harmonic transition-state theory on RPBE//rev-vdW-DF2 run on SiH3Cl* → SiH3* + Cl* on Co/Si-terminated CoSi(100) with 0.6 iPr-dad per nm², 1.56 nm² cell, iPr-dad: 1,4-diisopropyl-1,4-diazabutadiene finished: log10 of the backward rate constant in s⁻¹ (300 °C, per site at unit coverages) = 7.4, log10 of the reaction probability per collision from the gas (300 °C, if the layer doesn't block it) = -1.8